DFT results

orthorhombic TaNbSb2 (space group Imm2, orthorhombic), +1.6% biaxial strain in the (100) plane, other dimensions held by DFT-PBEsol -> energy relative to the unstrained cell 8.707 meV/atom, mean in-plane stress, positive in tension 4.400 GPa
trigonal Se (space group P3121, trigonal), +2% biaxial strain in the (0001) plane, other dimensions held by PBE+D3(BJ) -> energy relative to the unstrained cell 2.245 meV/atom, mean in-plane stress, positive in tension 0.784 GPa
Sr2ZrTiO6 (space group I4/m), +1% uniaxial strain along [001] by DFT-r2SCAN -> energy relative to the unstrained cell 1.111 meV/atom, uniaxial stress, positive in tension 2.731 GPa
monoclinic BeCd4Se2Te3 (space group Cm, monoclinic), +1% uniaxial strain along [001] by DFT-r2SCAN -> energy relative to the unstrained cell 0.277 meV/atom, uniaxial stress, positive in tension 0.332 GPa
corundum-type Mg4Ta2O9 (space group P-3c1), -1.2% biaxial strain in the (11-20) plane by MACE-MPA-0 (machine-learned potential) -> energy relative to the unstrained cell 2.934 meV/atom, mean in-plane stress, positive in tension -3.556 GPa
orthorhombic Ag2NiGeO4 (space group Pmm2, orthorhombic), +1% biaxial strain in the (001) plane by PET-OMat-S (machine-learned potential) (remark: doubtful: it relaxed to a cell whose proportions differ from the given one's by over 8%) -> energy relative to the unstrained cell 1.625 meV/atom, mean in-plane stress, positive in tension 2.190 GPa
cristobalite-type BAsO4 (space group I-4), +1% uniaxial strain along [110] by DFT-PBE -> energy relative to the unstrained cell 0.145 meV/atom, uniaxial stress, positive in tension 0.706 GPa
berlinite-type BPO4, +1% biaxial strain in the (0001) plane by DFT-PBEsol -> energy relative to the unstrained cell 0.689 meV/atom, mean in-plane stress, positive in tension 1.677 GPa
trigonal LaLuO3 (space group P3m1, trigonal), +6.75% shear strain between [0001] and [1-100] by DFT-PBE -> energy relative to the unstrained cell 11.68 meV/atom, shear stress 3.563 GPa
monoclinic In2GaAl3P6 (space group Cm, monoclinic), +2% uniaxial strain along [010] by GFN1-xTB (tight binding) -> energy relative to the unstrained cell 2.410 meV/atom, uniaxial stress, positive in tension 1.659 GPa
trigonal MgCdSSe (space group P3m1, trigonal), -2.4% biaxial strain in the (10-10) plane by PET-OMAD-S (machine-learned potential) -> energy relative to the unstrained cell 6.061 meV/atom, mean in-plane stress, positive in tension -1.612 GPa
delafossite CuInO2 (space group R-3m, rhombohedral), +1.6% biaxial strain in the (11-20) plane by DFT-PBEsol -> energy relative to the unstrained cell 5.582 meV/atom, mean in-plane stress, positive in tension 4.200 GPa
M'-type YTaO4, +3% biaxial strain in the (100) plane by PET-MAD-S 1.6 (machine-learned potential) -> energy relative to the unstrained cell 17.05 meV/atom, mean in-plane stress, positive in tension 7.000 GPa
Ba2TiRuO6 (space group P4/mmm), -0.5% biaxial strain in the (001) plane by PET-OMat-S (machine-learned potential) -> energy relative to the unstrained cell 0.610 meV/atom, mean in-plane stress, positive in tension -1.512 GPa
Ni2Ge (space group Pnma), -2% biaxial strain in the (100) plane by PET-OMat-S (machine-learned potential) -> energy relative to the unstrained cell 6.659 meV/atom, mean in-plane stress, positive in tension -4.237 GPa
triclinic InGaAl2S5O (space group P1, triclinic), +3% biaxial strain in the (001) plane, other dimensions held by DFT-PBEsol -> energy relative to the unstrained cell 16.19 meV/atom, mean in-plane stress, positive in tension 4.305 GPa
β-HGaO2, +2% biaxial strain in the (001) plane, other dimensions held by DFT-r2SCAN -> energy relative to the unstrained cell 7.297 meV/atom, mean in-plane stress, positive in tension 7.014 GPa
anatase-type ZrO2, -1.5% biaxial strain in the (001) plane by PET-OMat-S (machine-learned potential) -> energy relative to the unstrained cell 5.287 meV/atom, mean in-plane stress, positive in tension -3.871 GPa
HfSnSi2O8 (space group I-4m2), -1% biaxial strain in the (001) plane by DFT (LDA) -> energy relative to the unstrained cell 2.640 meV/atom, mean in-plane stress, positive in tension -4.169 GPa
trigonal TaNbVN3 (space group P3m1, trigonal), +2% uniaxial strain along [1-100], other dimensions held by PET-OMAD-S (machine-learned potential) -> energy relative to the unstrained cell 6.783 meV/atom, uniaxial stress, positive in tension 10.62 GPa
Si (space group Ia-3), -1% biaxial strain in the (001) plane by EDIP (force field) -> energy relative to the unstrained cell 0.695 meV/atom, mean in-plane stress, positive in tension -0.614 GPa
Cr2O3 (space group R-3c), -0.5% biaxial strain in the (11-20) plane by PET-OMat-S (machine-learned potential) -> energy relative to the unstrained cell 0.578 meV/atom, mean in-plane stress, positive in tension -1.787 GPa
orthorhombic Zr4Cu4HgGe (space group Cmmm, orthorhombic), +1% biaxial strain in the (010) plane by SevenNet-0 (machine-learned potential) -> energy relative to the unstrained cell 1.564 meV/atom, mean in-plane stress, positive in tension 1.427 GPa
CoNiO2 (space group P2/m), +2.4% biaxial strain in the (100) plane, other dimensions held by rigid-ion Morse (force field) (remark: doubtful) -> energy relative to the unstrained cell 13.20 meV/atom, mean in-plane stress, positive in tension 8.863 GPa